First-principles data

crystal & space group & method & cell volume per atom [Å³/atom] \\
\hline
K$_2$PdHg$_2$Cl$_8$ & C2/m & DFT (r2SCAN) & 27.0 \\
ordered Ba$_{0.5}$Ca$_{0.5}$As$_{0.5}$P$_{0.5}$ & P3m1 & DFT (PBEsol) & 29.2 \\
TaV$_3$Cu$_2$ & Amm2 & DFT (r2SCAN) & 13.6 \\
Zr$_4$TiPt & Amm2 & DFT (PBEsol) & 19.6 \\